Compound & System & Method & Remark & Result \\
\hline
pristine GaN (10-10) facet & C atom (bonded to H, 2 C and Mg; one of 4 alike) of intact adsorbed MgCp2, surface coverage 1.01 nm⁻² & r²SCAN+rVV10 & partly dissociated, with a bond stretched by over 18% & bond length d(C-H) 1.09 Å; shortest C–C bond 1.40 Å; longest C–C bond 1.43 Å; bond length d(C-Mg) 2.34 Å; vertical position with respect to the top non-H surface atom prior to adsorption 3.0 Å \\
pristine GaAs (110) facet & C atom (bonded to 2 H, C and Al, and to Ga of the surface) of intact adsorbed AlEt3, surface coverage 0.74 nm⁻² & r²SCAN+rVV10 & partly dissociated, with a bond stretched by over 18% & bond length d(C-H) 1.10 Å; d(C–C) 1.53 Å; bond length d(C-Al) 2.32 Å; C–Ga bond length to the surface 2.07 Å; vertical position with respect to the top non-H surface atom prior to adsorption 1.3 Å \\